First-principles data

Compound & Space group & System & Theory & Remark & Result \\
\hline
InBSb2 & P-4m2 & -1.6% [001] uniaxial strain & TM & - & electronic density of states near the Fermi level (within about 0.2 eV) 0.116 states/eV per atom; strain energy per atom 1.486 meV/atom; tension-positive uniaxial stress -1.192 GPa \\
Ga3AuPt2Mg3 & P-62m & - & HSEsol & doubtful & electronic density of states near the Fermi level (within about 0.2 eV) 0.294 states/eV per atom \\
Ga2La3 & I4/mmm & (001) biaxial strain, ε = +3% & HSE06 & - & electronic density of states near the Fermi level (within about 0.2 eV) 1.068 states/eV per atom \\
Ru3WMo4 & P4/mmm & - & AM05 & - & electronic density of states near the Fermi level (within about 0.2 eV) 1.250 states/eV per atom \\
In3PdIrTi3 & P-6 & - & PBEsol & - & electronic density of states near the Fermi level (within about 0.2 eV) 0.784 states/eV per atom; G_VRH 63.09 GPa; Hill-averaged Young's modulus 163.5 GPa; elastic constant C11 218.2 GPa; elastic constant C12 100.9 GPa; elastic constant C13 91.68 GPa \\
ZnCu2Ti3 & P4/mmm & in the unit cell of Sc3Cu2Zn & LDA & - & electronic density of states near the Fermi level (within about 0.2 eV) 1.405 states/eV per atom; spin polarisation of the electronic states near the Fermi level -17.25 %; maximum atom-resolved spin moment 0.576 μ_B \\
Ga3Y4Mg & P4/mmm & - & HSE06 & - & electronic density of states near the Fermi level (within about 0.2 eV) 0.457 states/eV per atom \\
Nb & Fddd & at 6 GPa & optB88-vdW & - & electronic density of states near the Fermi level (within about 0.2 eV) 1.085 states/eV per atom; mean Fermi speed 5.766 10⁵ m/s \\